Simulation summary

r2SCAN+rVV10 gives In2SnGeTe4 [P2/m] a stiffness coefficient c44 of 27.5 GPa, a stiffness coefficient c55 of 28.3 GPa, a stiffness coefficient c66 of 20.6 GPa, a stiffness coefficient c15 of -10.0 GPa, a stiffness coefficient c25 of 9.1 GPa and a stiffness coefficient c35 of -0.5 GPa.
DFT-r2SCAN predicts that Li3Dy2TmSe6 [C2/m] has an electron occupation of the 5d subshell per dysprosium atom of 1.8, an electron occupation of the 5d subshell per thulium atom of 1.8, an electron occupation of the 4p subshell per selenium atom of 4.9 and a centre of gravity of the occupied Se 4p states with respect to the top of the valence band of -1.90 eV.
DFT-r2SCAN predicts that La2NiSi3 [Fmmm] has a R at λ = 450 nm of 45 %, a R at λ = 550 nm of 46 %, a R at λ = 633 nm of 48 % and a R at λ = 650 nm of 48 %.
DFT-r2SCAN predicts that Sc6Sb2P [P-62m] has an average Bader volume per Sc atom of 14.3 Å3, an average Bader volume per Sb atom of 38.6 Å3 and an average Bader volume per P atom of 30.7 Å3.
r2SCAN with spin–orbit coupling gives Ba2SnS4 [P21/c] a valence-band spin splitting of 0.00 meV, an α (VB spin splitting) of 0.00 eV Å, a conduction-band spin splitting of 0.00 meV and a spin-splitting parameter α of the conduction band of 0.00 eV Å.
r2SCAN+U predicts that Ba4CeV3O12 [Im-3m] has an electron band mass of 2.90 m₀.
r2SCAN+U predicts that MnRhGeO6 [P42nm] has a volume magnetization μ_0M of 0.27 T.
DFT-r2SCAN gives Y2RuGa [P4/mmm] an electron occupation of the 4d subshell per yttrium atom of 2.1, an yttrium 4d band centre (filled states only, Fermi level at zero) of -1.92 eV, an electron occupation of the 4d subshell per ruthenium atom of 7.4, a ruthenium 4d band centre (filled states only, Fermi level at zero) of -1.60 eV, an electron occupation of the 4s subshell per gallium atom of 1.2 and a gallium 4s band centre (filled states only, Fermi level at zero) of -6.46 eV.